{"compound": "SnSi4C", "space_group": "Imm2", "system": "(001) in-plane biaxial strain of -1.2%", "method": "LDA", "density of electronic states g(E) within roughly 0.2 eV on either side of the Fermi level [states/eV per atom]": 0.211, "strain energy [meV atom⁻¹]": 2.534, "mean in-plane stress (negative in compression) [GPa]": -2.035}
{"compound": "TaMo2Se2Te4", "space_group": "P3m1", "method": "SCAN", "density of electronic states g(E) within roughly 0.2 eV on either side of the Fermi level [states/eV per atom]": 0.456}
{"compound": "anti-ThCr2Si2-type Gd2BiO2", "method": "LDA+U+SOC", "density of electronic states g(E) within roughly 0.2 eV on either side of the Fermi level [states/eV per atom]": 0.137, "highest spin magnetic moment among all atomic sites [μB]": 6.819, "largest absolute orbital contribution to an atom's magnetic moment [μB]": 0.014}
{"compound": "TiSi3NbC5", "space_group": "P3m1", "method": "optB88-vdW", "density of electronic states g(E) within roughly 0.2 eV on either side of the Fermi level [states/eV per atom]": 0.314}
{"compound": "CoPd", "space_group": "Pm-3m", "method": "GW (G0W0 from PBE)", "density of electronic states g(E) within roughly 0.2 eV on either side of the Fermi level [states/eV per atom]": 1.778, "spin polarisation of the electronic states near the Fermi level [%]": -84.25}
{"compound": "Zr2Ta3NbN2", "space_group": "P4mm", "system": "+0.8% biaxial strain in the (001) plane", "method": "r2SCAN+SOC", "density of electronic states g(E) within roughly 0.2 eV on either side of the Fermi level [states/eV per atom]": 0.613, "strain energy [meV atom⁻¹]": 1.908, "mean in-plane stress (negative in compression) [GPa]": 2.419}
{"compound": "TiZrNbN2", "space_group": "R3m", "method": "r2SCAN", "density of electronic states g(E) within roughly 0.2 eV on either side of the Fermi level [states/eV per atom]": 0.392}
{"compound": "Ba2CaNbS6", "space_group": "C2/m", "method": "LDA", "density of electronic states g(E) within roughly 0.2 eV on either side of the Fermi level [states/eV per atom]": 0.786}
{"compound": "TlGeTe3", "space_group": "P-31m", "method": "r2SCAN+rVV10", "density of electronic states g(E) within roughly 0.2 eV on either side of the Fermi level [states/eV per atom]": 0.367}
{"compound": "P2O2Te", "space_group": "I4/mmm", "method": "HSE12", "density of electronic states g(E) within roughly 0.2 eV on either side of the Fermi level [states/eV per atom]": 0.151}
{"compound": "SrLaRu2Pb2", "space_group": "P4mm", "system": "at the lattice parameters of SrLaRu2Ge2", "method": "PBEsol", "density of electronic states g(E) within roughly 0.2 eV on either side of the Fermi level [states/eV per atom]": 0.946}
{"compound": "TiVCSi", "space_group": "P-3m1", "system": "uniaxial strain ε = -0.8% along [0001]", "method": "r2SCAN+rVV10", "density of electronic states g(E) within roughly 0.2 eV on either side of the Fermi level [states/eV per atom]": 0.421, "strain energy [meV atom⁻¹]": 0.613, "uniaxial stress (tension positive) [GPa]": -2.359}
{"compound": "MnIr2Al4", "space_group": "R-3m", "method": "vdW-DF-cx", "density of electronic states g(E) within roughly 0.2 eV on either side of the Fermi level [states/eV per atom]": 0.334, "spin polarisation of the electronic states near the Fermi level [%]": -19.99, "highest spin magnetic moment among all atomic sites [μB]": 2.977}
{"compound": "Co6AgCu", "space_group": "C2/m", "method": "WC", "density of electronic states g(E) within roughly 0.2 eV on either side of the Fermi level [states/eV per atom]": 1.226, "spin polarisation of the electronic states near the Fermi level [%]": -75.38, "highest spin magnetic moment among all atomic sites [μB]": 1.675}
{"compound": "CaMgIn2Al", "space_group": "I-4m2", "method": "optPBE-vdW", "density of electronic states g(E) within roughly 0.2 eV on either side of the Fermi level [states/eV per atom]": 0.257}
{"compound": "Zr5AlC2", "space_group": "P-6m2", "method": "optB88-vdW", "density of electronic states g(E) within roughly 0.2 eV on either side of the Fermi level [states/eV per atom]": 0.443}
{"compound": "VNi", "space_group": "P4/mmm", "system": "uniaxial strain ε = -1% along [001]", "method": "rSCAN", "density of electronic states g(E) within roughly 0.2 eV on either side of the Fermi level [states/eV per atom]": 0.923, "Fermi velocity averaged over the Fermi surface [10⁵ m/s]": 3.737}
{"compound": "WRh2Al", "space_group": "P4/mmm", "system": "(100) plane strained biaxially by +2%, remaining dimensions unchanged", "method": "mTASK", "density of electronic states g(E) within roughly 0.2 eV on either side of the Fermi level [states/eV per atom]": 0.274, "Fermi velocity averaged over the Fermi surface [10⁵ m/s]": 6.809}
{"compound": "MoReSe4", "space_group": "P-6m2", "method": "PBEsol+SOC", "density of electronic states g(E) within roughly 0.2 eV on either side of the Fermi level [states/eV per atom]": 0.550}
{"compound": "Ru2Ge", "space_group": "P-62m", "method": "r2SCAN", "density of electronic states g(E) within roughly 0.2 eV on either side of the Fermi level [states/eV per atom]": 0.751, "arithmetic mean of the Voigt and Reuss shear moduli [GPa]": 85.91, "Hill-averaged Young's modulus [GPa]": 230.5, "c11 [GPa]": 348.0, "c12 [GPa]": 238.1, "c13 [GPa]": 164.9}
{"compound": "Sr2Au3AlGe4", "space_group": "P-4m2", "method": "vdW-DF3-opt1", "density of electronic states g(E) within roughly 0.2 eV on either side of the Fermi level [states/eV per atom]": 0.313}
{"compound": "Au2CuGa", "space_group": "P4/mmm", "system": "on the lattice of Pt2CuGa", "method": "r2SCAN", "density of electronic states g(E) within roughly 0.2 eV on either side of the Fermi level [states/eV per atom]": 0.272, "Fermi velocity averaged over the Fermi surface [10⁵ m/s]": 11.50}
{"compound": "Ti2WCo3AlGe2", "space_group": "Pm", "method": "PBEsol", "density of electronic states g(E) within roughly 0.2 eV on either side of the Fermi level [states/eV per atom]": 0.774, "spin polarisation of the electronic states near the Fermi level [%]": 0.37, "highest spin magnetic moment among all atomic sites [μB]": 0.266}
{"compound": "TaNi4Al5", "space_group": "P4/mmm", "system": "(001) in-plane biaxial strain of +1.5%", "method": "r2SCAN", "density of electronic states g(E) within roughly 0.2 eV on either side of the Fermi level [states/eV per atom]": 0.391, "mean in-plane stress (negative in compression) [GPa]": 3.531}